Calculated properties

r2SCAN meta-GGA predicts that CdHgSeTe3Zn2 in No. 8 (-1% equibiaxial strain in (001)) has a volume of 30 Å³ per atom.

PET-OMat-S (machine-learned potential) predicts that BiCuS4Ti in No. 74 has an E_form of -0.7 eV/atom.

r2SCAN meta-GGA gives PtRu in No. 123 (fixed CoPt cell) (remark: without LO-TO splitting) a highest phonon wavenumber at q = 0 (without LO–TO splitting) of 254 cm-1.

HSE06 hybrid DFT gives GeVZr in No. 139 a volume of 17 Å³ per atom.

SOGGA11 predicts that FLi2O2Rh in No. 164 has an electron band mass of 1.54 m0.

HSE06 hybrid DFT gives Ge2NiSiSr in No. 42 an electronic DOS in a window of about ±0.4 eV centered on the Fermi energy of 0.272 states/eV per atom and an enthalpy of mixing ΔH_mix from the I4mm end members SrNiSi3 and SrNiGe3 of 14.40 meV/atom.

HSE06 hybrid DFT predicts that Mo3Rh in No. 194 (fixed Ru3Rh cell) has an electronic DOS in a window of about ±0.2 eV centered on the Fermi energy of 0.964 states/eV per atom.

optB88-vdW gives Al3Nb5 in No. 65 an electronic DOS in a window of about ±0.2 eV centered on the Fermi energy of 0.642 states/eV per atom.

r2SCAN+D3(BJ) predicts that C3S2 in No. 64 has a lowest zone-centre optic mode frequency (negative when imaginary) of 25.09 cm-1.

PET-OMAD-S (machine-learned potential) predicts that Hg5SSe4 in No. 160 has an arithmetic mean of the Voigt and Reuss shear moduli of 13.56 GPa, a Hill-averaged Young's modulus of 37.38 GPa, a second-order elastic constant C11 of 75.11 GPa, a second-order elastic constant C12 of 41.34 GPa, a second-order elastic constant C13 of 36.32 GPa and a second-order elastic constant C33 of 80.42 GPa.

PET-OMat-S (machine-learned potential) gives Co5Ir3Nb4 in No. 10 a volume of 14 Å³ per atom.

WC predicts that Au9InSb2 in P-3m1 has an E_form of 0.0 eV/atom.

PBEsol+SOC gives Cs2NaSe3TaTe in No. 8 a computed Eg of 1.6 eV.

r2SCAN meta-GGA gives Cu2S2Sr in No. 139 an electron band mass of 0.34 m0.

PET-MAD-S 1.6 (machine-learned potential) predicts that stannite CdCu2SiTe4 (under uniaxial strain of -2% in the [100] direction) has a volume of 28 Å³ per atom.

DFT-LDA gives As2Lu3S in No. 164 a computed Eg of 0.0 eV.